Calculated properties

tantalum palladium phosphide TaPd₂P₂ in No. 164, fixed ZrPd₂P₂ cell
functional: HSEsol
calculated bandgap: 0.00 eV